First-principles data

crystal; symmetry; method; bulk modulus B [GPa]
tetragonal GaNiRuV; I-4m2; MACE-MPA-0 (machine-learned potential); 191